Computed values

compound & case & method & remark & solution energy (taking up wurtzite BeO and giving off monoclinic HfO2) [eV per Be] \\
\hline
polar o-phase (Pca21) HfO$_{2}$ (001) film with 6 layers of metal ions and vacuum on both sides & P ∥ c, 1×2 supercell of area 52 Å², 2 OH⁻/H⁺ adsorbate pairs on the +/− polar faces, 1 Be on Hf sites plus 1 V_O, dopants in the first cation layer at the + face & r2SCAN on r2SCAN+rVV10 geometries & not checked against measurements; includes a lasting rearrangement of the host & 0.792 \\